Calculated properties

1. alpha-Al2O3 in R-3c, C_Al–Mg_Al pair, charge -1, C1 symmetry, local vibrational mode: the highest of 2, mainly a stretch of O-C: r2SCAN (remark: its lab check passed, but had no case like this) Δω_harm (¹²C→¹³C at defect C) -30.8 cm⁻¹, harmonic wavenumber shift Δν for ¹⁸O-for-¹⁶O substitution at one oxygen atom 1.37 Å from the defect's carbon -11.8 cm⁻¹
2. 0°-aligned GaS bilayer with one layer shifting laterally from AbbA BccB to AbbA CaaC registry, at +2% biaxial strain, sites lettered from the bottom, anions in capitals: LDA (remark: not checked against measurements; the LDA lacks long-range dispersion) binding energy between the layers 8.79 meV/Å^2
3. near-interface N interstitial in Si4O5N2/Si(001), 1.5 Å into the Si from interface 2, bonded to 3 Si at charge +1, bonded to 2 Si at charge -1: HISS (remark: one site in one model; includes a wider rearrangement of the stack; its rebonding leaves an atom further out short of a bond; the defect moves or rebonds away from this site; the same calculation in HSE06 missed its lab check) effective correlation energy U (negative for negative-U behavior), charge state 0 0.33 eV
4. α-cristobalite SiO2(101) with 4.9 single silanols per nm², band of the C-C stretch of CH3 bonded to C (mixed with the rock of CH3 bonded to C; the higher in wavenumber of 2 such; 2 modes per cell) at the reacting site after the step O-SiMe3* + [AlMe2(OiPr)]2 → O-Al2Me3(OiPr)2* + SiMe4 (earlier: SiMe3(NMe2) binds at O-H and loses NMe2 as HNMe2), 1.6 nm² cell: rev-vdW-DF2 (remark: not checked against measurements; the product may have lower forms) IR intensity per cell with the field normal to the surface 16 km/mol